We ran DFT-r2SCAN on silver iridium sulfide (AgIr5S8) (space group F-43m, #216) and found that its G is 30.2 GPa, its elastic modulus (E) is 84.3 GPa, its Poisson ratio (ν) is 0.39, its density ρ is 8.82 g/cc, its bulk modulus is 133 GPa and its AU is 0.06.
We ran DFT-r2SCAN on yttrium copper sulfide (Y2CuS4) (space group P2_1/m, #11) and found that its dip position in the reflection spectrum is 560 nm and its dip reflectance is 24 %.
We ran DFT-r2SCAN on Mn2AsP (space group P-6m2, #187) and found that its V/N is 15.6 A^3/atom.
When calcium silicide (CaSi) (space group P2_12_12_1, #19) is calculated with DFT-r2SCAN, the Si 3p orbital occupancy per atom is 3.6 and the occupied Si 3p band center relative to the valence band maximum is -2.35 eV.